DFT results

Within harmonic transition-state theory on rev-vdW-DF2, CHCCHCCH(ads) → CHCCH(ads) + CHC(ads) on RuAl(100) with Al termination (remark: this method missed its lab check on barriers; no saddle was found on the path) is found to have a log10 k_fwd (s⁻¹) at 200 °C of -3.9, a log10 k_fwd (s⁻¹) at 300 °C of -0.7, a log10 k_fwd (s⁻¹) at 400 °C of 1.5 and a log10 of the reverse rate coefficient in s⁻¹ per surface site at 300 °C, for unit coverages of the reacting species of 6.4.
Within ωB97X-D3(BJ), gaseous GeF2(NH2)2⁺ (doublet, cation of: diaminodifluorogermane) is found to have a minimum Hirshfeld-partitioned net spin population of an NH₂ ligand of 0.04 and a maximum integrated Hirshfeld spin density on one amido group of 0.92.
Within r2SCAN, a N antisite on the O site paired with a H interstitial defect (N(O)–Hᵢ) in sinoite (disilicon dinitride oxide) (charge 0, Cs symmetry, atom: the defect's N, with 1 H and 2 Si as neighbours) is found to have a maximum eigenvalue of the atom's 3×3 on-site Hessian block (all other atoms frozen) of 55.3 eV/Å², an on-site IFC (intermediate axis, other atoms fixed) of 49.9 eV/Å² and an on-site force constant along the softest direction (all other atoms fixed) of 5.05 eV/Å².
the gas-phase dissociative electron attachment e⁻ + GeH3(NEtMe) → GeH3 + NEtMe⁻ was studied in CCSD(T)//ωB97X-D3(BJ) (remark: not checked against measurements), where its thermodynamic energy threshold E_thr at 0 K equals 2.43 eV.
Within r2SCAN, an O atom (bonded to 2 In, 1 Ga and 1 Zn; 3.52 Å from the defect) at interstitial H (charge -1; as a hydroxyl; nearest metals In at 2.6 Å, In at 2.6 Å, Zn at 2.7 Å, In at 2.8 Å and In at 2.8 Å) in amorphous In-Ga-Zn oxide (In:Ga:Zn = 4:1:1) (remark: not checked against measurements; a learned potential made the glass; metals trap two of the electrons, and in HSE06 such forms are almost never as stable as charge +1; without the cell's charged background, about 0.2 eV higher per unit of positive charge; with the core hole its sign may differ) is found to have an O 1s binding energy shift without final-state effects, relative to the O average in the defect-free film of -0.01 eV and an initial-state chemical shift of the O 1s XPS binding energy from the same atom's defect-free value of 0.00 eV.
The reaction HfCl4 → HfCl3* + Cl* at a full inhibitor layer of pyridine (bound by pyridine → C5H4N* + H*; 3.8 per nm²), less one molecule per cell, on clean C54-TiSi₂(001) (1.57 nm² surface unit cell) was studied in optB88-vdW//r²SCAN+rVV10 (remark: not checked against measurements; a higher saddle may lie on the way; the slab has a lower form), where its E_TS relative to the separated reactants equals -0.46 eV, its barrier height measured from the adsorbed state equals 0.65 eV and its ΔE_TS = E_TS(with inhibitor) − E_TS(without inhibitor), best site on each surface equals 2.75 eV.
Y-doped polar orthorhombic (Pca2_1) HfO₂ with Y on 6.25% of cation sites, compensating vacancies on 1.56% and uncompensated vacancies on 3.12% of the O sites (fully relaxed at zero stress, one Hf₃₀Y₂O₆₁ special quasirandom structure, uniform switching path that exchanges the polar and spacer layers) was studied in PBEsol (remark: not checked against measurements; an electronic state is unsure), where its end-point energy difference of the switching path (final minus initial) at fixed dopant arrangement equals 17.1 meV per formula unit.
A surface Si atom (bonded to 3 Si, and to O of the adsorbate; 0.4 Å below the adsorbate-free surface's top heavy atom) beside intact adsorbed HCOOH on clean Si(100)-p(2×2) with buckled dimers (at a coverage of 0.85/nm²) was studied in r²SCAN ΔSCF on r²SCAN+rVV10 geometries (remark: at best metastable, as a reacted form is lower), where its binding energy E_b of the silicon 2p3/2 level with respect to the vacuum level of the surface without adsorbates (calibrated to one measured line) equals 104.85 eV, its ΔBE(Si 2p3/2) vs. the substrate peak equals 0.60 eV, its Si 2p3/2 CLS in the initial-state approximation, relative to the substrate peak equals 0.35 eV and its Si 2p3/2 final-state shift vs. the substrate line equals 0.25 eV.
Within one-shot HSE06 on r²SCAN+rVV10 orbitals and geometries, a free-standing (011) film of 8 cation layers cut from polar orthorhombic (Pca21) HfO2 (polar axis c, with 3 HF taken up on each face per 37 Å² cell) (remark: not checked against measurements; includes the effect of the field from its faces' net charge) is found to have a surface excess energy per unit area relative to the parent crystal and gaseous HF at 0 K, averaged over both sides of -0.689 J m-2 and an energy with respect to the bulk monoclinic (P21/c) phase and isolated HF at 0 K of -127.7 meV per cation.
Within r²SCAN+rVV10, SiMe4 adsorbed on bare Ir(111) (coverage 0.98 per nm², intact) is found to have a sum of the net atomic Bader charges over the adsorbate of 0.02 e and a change in work function on adsorption (ΔΦ) of -0.53 eV.
the gas-phase dissociation In(EtCp)Me2 → In(EtCp)Me + CH3 was studied in PBE0-D3(BJ)//ωB97X-D3(BJ) (remark: not checked against measurements), where its bond dissociation energy at 0 K equals 2.45 eV.
Within LDA on r²SCAN+rVV10 geometries, a wurtzite-phase Al₀.₆₇Sc₀.₃₃N(0001) layer between two aluminum (111) contacts held at the same potential (8 cation planes thick, ordered alloy with zigzag chains of the rarer cation, fcc Al strained to fit the film, abrupt single-domain model, with 1/3 N added for each outermost cation at its top interface, at the top electrode) (remark: the same calculation in r2SCAN+rVV10 missed its lab check; an electrode reconstructed; includes any change in the interface's bonding) is found to have a Φ_n(P away from electrode) − Φ_n(P toward electrode) of -0.02 eV.